First-principles data

1. V₄AlC₃ MAX phase: G0W0@r2SCAN hot-electron lifetime at 2 eV (G0W0) 3.3 fs, G0W0 electron inelastic mean free path at 2 eV 0.6 nm, G0W0 electron inelastic mean free path at 5 eV 0.4 nm, quasihole lifetime at 2 eV from one-shot GW 8.0 fs, hole IMFP at 2 eV (G0W0) 2.41 nm
2. NbN (Fm-3m): G0W0@r2SCAN hot-electron lifetime at 2 eV (G0W0) 4.4 fs, G0W0 electron inelastic mean free path at 2 eV 2.2 nm, G0W0 electron inelastic mean free path at 5 eV 0.99 nm, quasihole lifetime at 2 eV from one-shot GW 5.3 fs, hole IMFP at 2 eV (G0W0) 5.1 nm